DFT results

optB88-vdW//r²SCAN+rVV10 run on a-HfO2 slab with 6.7 surface OH per nm², inhibitor layer of trimethoxy(propyl)silane (bound by Si(nPr)(OMe)3 + H* → SiC5H13O2* + CH4O), in-plane cell area 1.19 nm² (remark: r2SCAN+rVV10 missed its lab check on layers' densities and losses; one patch of a glass that a learned potential made) finished: coverage-dependent reaction energy per added molecule (0 to 0.8 molecules per nm²) = -1.10 eV, coverage-dependent reaction energy per added molecule (0.8 to 1.7 molecules per nm²) = -1.16 eV, coverage-dependent reaction energy per added molecule (1.7 to 2.5 molecules per nm²) = -0.69 eV, coverage-dependent reaction energy per added molecule (2.5 to 3.3 molecules per nm²) = 0.35 eV